Calculated properties

1. ordered HgS$_{0.5}$Se$_{0.5}$ (P3m1), (11$\bar{2}$0) face, 8.7 Å slab: PBEsol+D3 electron affinity (EA) 4.58 eV